Simulation summary

Calculations on Mn₂BaP₂ [I4/mmm] with r²SCAN+rVV10 yield a mass per unit volume of 4.91 g/cc and an atomisation energy per atom of 4.31 eV atom⁻¹. Calculations on TiZrSrBaO₆ [P4/nmm] with HSE06 yield a mean atomic volume of 13.2 A^3/atom. Calculations on B₉O₁₃Cl [P2₁] with r²SCAN+rVV10 yield a mass per unit volume of 2.60 g/cc, a ΔE vs. competing phases of 27 meV atom⁻¹ and an atomisation energy per atom of 6.61 eV atom⁻¹. Calculations on Fe₂KRbO₄ [C222₁] with r2SCAN yield a maximum local magnetic moment of 3.49 Bohr magnetons, a magnetisation μ_0M of 0.00 T and an energy of the lowest non-ferromagnetic order relative to the ferromagnetic state of -471 meV per magnetic atom. Calculations on USi2B2 [I4/mmm] with r2SCAN yield a mean atomic volume of 12.9 A^3/atom. With r²SCAN+rVV10, we obtain for AgFeSe2 [Pna21] a total magnetic moment per atom of 0.00 μ_B/atom. Calculations on VMn₂Se₃ [R3m] with HSE06 yield a calculated E_g^dir of 2.53 eV. With derived from spin-polarised G0W0@HSE06, we obtain for CrO₂H₂ [I4₁22] (start: HSE06) a G₀W₀ quasiparticle gap opening relative to HSE06 of 1.22 eV.